| Crystal | Space group | Case | Functional | γ$_{surf}$ [J m⁻²] |
|---|---|---|---|---|
| NbW$_{4}$Mo | Cmm2, orthorhombic | (010) slab, 13.4 Å slab | SevenNet-0 (machine-learned potential) | 2.93 |
| ordered Cd$_{0.5}$Hg$_{0.5}$Te | P3m1, trigonal | (11$\bar{2}$0) slab, 11.5 Å slab | r2SCAN | 0.17 |